First-principles data

r2SCAN meta-GGA gives (111) cleavage with H occupying interstitial sites on the fracture plane in germanium (Ge) (Fd3̄m, #227) (3.58 H atoms/nm² (1 per 2 primitive in-plane cells), charge-neutral supercell, cleavage plane between atomic layers 2.46 Å apart, H in the crystal prior to cleavage) a Bader charge of H of -0.29 e, a shortest H-Ge distance of 1.71 Å, a magnetic moment of H of 0.00 μB and an expansion normal to the sheet of 0.41 Å. r2SCAN meta-GGA predicts that V_O + 1H defect complex in low-density a-InGaZnO₄, ρ = 5.24 g cm⁻³ (q = 0, d(H–Ga) = 1.64 Å, 1.84 Å, d_min(H···O) = 2.65 Å) (remark: a learned potential made the glass) has a Bader charge of H of -0.47 e. r2SCAN meta-GGA predicts that an additional H atom in a-Pd₇₈Cu₆Si₁₆ (most stable site in one supercell, with Pd atoms at 1.81, 1.81, 1.87 and 1.87 Å) (remark: a learned potential made the glass) has a Bader charge of H of -0.06 e, a rough partial volume of H of 2.8 Å³ and a largest displacement of a host atom (one of Pd) of 0.15 Å. r2SCAN meta-GGA gives H interstitial at the (112) coherent twin boundary in niobium (Nb) (Im3̄m, #229) (after in-plane rigid-body translation from the ideal configuration) a Bader charge of H (on the lowest site in the fault) of -0.69 e, a distance from H to its nearest atom (on the lowest site in the fault) of 1.915 Å, a Bader charge of H (far from the fault) of -0.70 e, a distance from H to its nearest atom (far from the fault) of 1.909 Å and a relaxation volume (far from the fault) of 3.1 Å³.